At the DFT (PBE) level, a (010)-oriented slab of ordered Ba0.5Sr0.5 (≈13-Å-thick layer, film plane {110} in the underlying cubic frame, outermost Ba exchanged for Ca) shows a vacuum work function of 2.5 eV. At the r2SCAN+D3(BJ) level, a sheet of 3R-NbS2 (R3m) (5 layers) shows a vacuum work function of 6.3 eV.